DFT results

| Compound | System | Method | Remark | NQCC C_Q for ¹⁷O [MHz] | Asymmetry parameter of the nuclear quadrupole interaction |
|---|---|---|---|---|---|
| melt-quenched amorphous InGaZnO4 (quench rate 3 K/ps) | O atom (bonded to 1 In, 2 Ga and 1 Zn; 3.77 Å from the defect) at an O vacancy holding two H (charge 0; as two H on metals; the missing O was bonded to 3 Ga; nearest metals Ga at 1.6 Å, Ga at 2.1 Å, Ga at 2.8 Å, Ga at 2.9 Å and Zn at 3.3 Å) | r2SCAN | such values missed their lab check; a learned potential made the glass; includes a lasting rearrangement of the glass | -2.48 | 0.72 |